Calculated properties

Compound	Symmetry	Case	Functional	Remark	Result	lab value
VFeCo₆	P-6m2, #187	-	r²SCAN-L	doubtful	average DOS within approximately ±0.2 eV of the Fermi level 1.014 states/eV per atom; DOS spin polarization near EF -59.16 %; maximum site-projected spin moment 2.395 Bohr magnetons	-
ordered TiIn₀.₅Al₀.₅	P4/mmm, #123	-	AM05	-	average DOS within approximately ±0.2 eV of the Fermi level 0.856 states/eV per atom; average electron speed at the Fermi level 3.038 10⁵ m/s	-
NiPd₃Te₆	R3m, #160	-	PBEsol	-	average DOS within approximately ±0.2 eV of the Fermi level 0.432 states/eV per atom	-
CaLaGaGe	Amm2	on the lattice of CaLaGaSi	r2SCAN	-	average DOS within approximately ±0.2 eV of the Fermi level 0.397 states/eV per atom; average electron speed at the Fermi level 3.482 10⁵ m/s; shear modulus (VRH average) 37.06 GPa; E_VRH 92.00 GPa; Poisson's ratio (Hill) 0.241; isotropic aggregate VP 4.603 km s⁻¹	-
Ru₂FeAl	Fm-3m, #225	+1.6% (110) biaxial strain, out-of-plane dimension fixed	TM	not the ground state	average DOS within approximately ±0.2 eV of the Fermi level 0.690 states/eV per atom; average electron speed at the Fermi level 3.134 10⁵ m/s; DOS spin polarization near EF 72.23 %; maximum site-projected spin moment 2.726 Bohr magnetons	-
Ca₆IrO	P-31m, #162	-	r2SCAN	doubtful: the average over energy may be far from the value at the Fermi level itself, and can even change the other way	average DOS within approximately ±0.2 eV of the Fermi level 0.606 states/eV per atom	-
Cu2InBi2	P21/m	on the lattice of Au2InBi2	r2SCAN	doubtful	average DOS within approximately ±0.2 eV of the Fermi level 0.393 states/eV per atom	-
NbPt	Pm-3m	-	r²SCAN+rVV10	-	average DOS within approximately ±0.2 eV of the Fermi level 1.444 states/eV per atom; average electron speed at the Fermi level 4.599 10⁵ m/s	-
Ba₂CoSeO₆	Fm-3m, #225	-	PBEsol+SOC	-	average DOS within approximately ±0.2 eV of the Fermi level 0.664 states/eV per atom; maximum site-projected spin moment 2.488 Bohr magnetons; maximum absolute local orbital moment 0.352 Bohr magnetons	-
NbWS₄	R3m, #160	-	rev-vdW-DF2	-	average DOS within approximately ±0.2 eV of the Fermi level 0.446 states/eV per atom	-
Mn₃B₄	Immm, #71	-1.6% (100) biaxial strain	r2SCAN	-	average DOS within approximately ±0.2 eV of the Fermi level 0.333 states/eV per atom; DOS spin polarization near EF -0.89 %; maximum site-projected spin moment 2.381 Bohr magnetons	unstrained Mn3B4 (Immm): ordered moment 0.44 μB (powder, for Mn, Mn at 4(g) site, neutron diffraction)
GaCoF₆	R-3, #148	+0.75% [0001] uniaxial strain	v2-sregTM	doubtful: the run may have ended in a false, metastable or unconverged electronic or spin state	average DOS within approximately ±0.2 eV of the Fermi level 0.637 states/eV per atom	-
Au₂In₂SnSb	R3m, #160	-	MS-B86bl	-	average DOS within approximately ±0.2 eV of the Fermi level 0.314 states/eV per atom	-
TiCoPtAl	Pmma	+0.75% uniaxial strain along [010]	PBEsol	-	average DOS within approximately ±0.2 eV of the Fermi level 0.677 states/eV per atom; ΔE vs. the undeformed cell 0.346 meV atom⁻¹; applied uniaxial stress (σ > 0 for tension) 0.813 GPa	-
rock-salt hafnium nitride	Fm-3m, #225	-	MS2	-	average DOS within approximately ±0.2 eV of the Fermi level 0.295 states/eV per atom; average electron speed at the Fermi level 11.15 10⁵ m/s	-
K₂ScRuO₆	Fm-3m, #225	-	PBEsol	-	average DOS within approximately ±0.2 eV of the Fermi level 0.355 states/eV per atom; shear modulus (VRH average) 85.36 GPa; E_VRH 213.8 GPa; stiffness matrix element C11 298.9 GPa; stiffness matrix element C12 66.18 GPa; stiffness matrix element C44 69.26 GPa	-